First-principles data

## an O vacancy with 2 N in place of 2 O beside it near the interface of amorphous ZrO2 on amorphous Al2O3, 0.1 Å into the amorphous Al2O3 from interface 1
HSE06 hybrid DFT results
remark: one site in one model; a metastable level; involves a charge at which two N have bonded as N2 or its anion; a nearby site is lower; a lower state of another sort isn't counted; the defect moves or rebonds away from this site; includes a wider rearrangement of the stack; this method missed its lab check
E$_t$ − E$_v$ (+2/+1), a-ZrO$_2$: 3.85 eV